Within r²SCAN, IrLaCa$_{2}$ in Pnma is found to have a total magnetic moment per atom of 0.00 Bohr magnetons per atom.